CaAgAl (space group P-6m2)
functional: r2SCAN
atomic volume: 22.9 A^3/atom

FeNb<sub>4</sub>V<sub>3</sub>Se<sub>20</sub> (space group Pm)
functional: r2SCAN+rVV10
atomic volume: 21.7 A^3/atom